Calculated properties

Ta2WRu [Fm-3m]; DFT (LDA); average Fermi velocity 4.348 10⁵ m/s